Calculated properties

With PBEsol+DMFT, we obtain for marcasite-type RuN2 a maximum dynamically screened moment of a d shell in the paramagnetic state of 0.156 μB, a largest instantaneous d-shell magnetic moment of 1.468 μB and a quasiparticle mass renormalization of 1.197.

With DFT-HSE06, we obtain for tetragonal CoSn2 (I4/mcm, no. 140) a mean density of states in a window of roughly ±0.4 eV centred on EF of 0.322 states/eV per atom.

Calculations on Y2AuPb (P21/m) with OFR2 (remark: doubtful: it includes the strain energy of another functional's geometry) yield an enthalpy of formation of -0.76 eV atom⁻¹.

Calculations on orthorhombic Sr4GeSi3 (Pmm2, no. 25) with HSE12s+SOC yield a mean density of states in a window of roughly ±0.4 eV centred on EF of 0.306 states/eV per atom.

With DFT-PBEsol, we obtain for tetragonal VZnCd2 (P4/mmm, no. 123) an enthalpy of formation of 0.20 eV atom⁻¹.

With rSCAN, we obtain for AgAu (Pm-3m) (1 + 1 superlattice) a mean density of states in a window of roughly ±0.4 eV centred on EF of 0.265 states/eV per atom.

With vdW-DF3-opt2, we obtain for a two-dimensional crystal of SiP (two layers, turned 180°, P over Si) a bilayer E_bind per unit area of 0.319 J/m2.

With rev-vdW-DF2, we obtain for MnSeS (P3m1) (3 + 3 superlattice) an enthalpy of formation of -0.57 eV atom⁻¹.

With HSE12, we obtain for hexagonal Hf6FeSe2 (P-62m, no. 189) a calculated electronic band gap of 0.00 eV.

With BEEF-vdW, we obtain for tetragonal LaPdGaN (P4/nmm, no. 129) a mean density of states in a window of roughly ±0.4 eV centred on EF of 0.356 states/eV per atom.

With DFT-r2SCAN, we obtain for tetragonal TaNbNi3 (P4mm, no. 99) (1 + 1 superlattice) a mean density of states in a window of roughly ±0.4 eV centred on EF of 0.538 states/eV per atom.

With SevenNet-0 (machine-learned potential), we obtain for LaScAl4 (Pmma) (2 + 2 superlattice) a B0 of 77 GPa.

Calculations on 1T-NbS2 with HSE06+D3(BJ) yield a mean density of states in a window of roughly ±0.4 eV centred on EF of 0.401 states/eV per atom.

With DFT-r2SCAN, we obtain for monoclinic Ta2AsP (Cm, no. 8) a volume per atom of 16.6 Å³/atom.

With DFT-r2SCAN, we obtain for TaWRh4Ni2 (Amm2) (1 + 1 superlattice) a calculated electronic band gap of 0.00 eV.

With EAM (force field), we obtain for tetragonal Fe2Pt3Co (P4/mmm, no. 123) a second-order elastic constant C44 of 91.27 GPa, a max. Γ phonon freq. (computed cell) of 239.2 1/cm, a Poisson's ratio (Voigt–Reuss–Hill average) of 0.375, a vL (polycrystal) of 4.291 km/s, a transverse acoustic velocity vT in polycrystalline form of 1.921 km/s and a θD from elastic constants of 275.5 K.